Computed values

| crystal | system | theory | remark | result |
|---|---|---|---|---|
| GaSb (space group F-43m) doped with 2.7×10²⁰ cm⁻³ Si occupying 1.56% of the Ga sublattice | regular array of uncharged dopant atoms, r2SCAN+rVV10-optimized cell of the undoped host, spin-orbit effects omitted | LAK on r2SCAN geometries | not checked against measurements | conduction valley offset ΔEL from the band edge (undoped host) 0.129 eV; change from undoped to doped in the band-edge-referenced energy of the L conduction valley 0.073 eV; energy of the Δ valley (0.81 of the way from Γ to X) above the conduction band minimum in the undoped host 0.464 eV; doping-induced change in the Δ-valley energy (k = 0.81 ΓX) relative to the conduction band edge 0.054 eV |
| AlSb (space group F-43m) doped with 2.7×10²⁰ cm⁻³ Se occupying 1.56% of the Sb sublattice | regular array of uncharged dopant atoms, r2SCAN+rVV10-optimized cell of the undoped host, spin-orbit effects omitted | r²SCAN | not checked against measurements; its carriers are neither clearly free nor bound | conduction valley offset ΔEL from the band edge (undoped host) 0.229 eV; conduction valley offset ΔEΓ from the band edge (undoped host) 0.626 eV |
| GaP (F-43m) with Cd on 6.25% of the Ga sites (1.5×10²¹ cm⁻³) | periodic array of neutral dopants, at the undoped r2SCAN lattice, no spin-orbit coupling | TASK on r2SCAN geometries | not checked against measurements | conduction valley offset ΔEL from the band edge (undoped host) 0.239 eV; change from undoped to doped in the band-edge-referenced energy of the L conduction valley -0.078 eV; conduction valley offset ΔEΓ from the band edge (undoped host) 0.808 eV; doping-induced shift of the Γ valley relative to the conduction band edge -0.043 eV |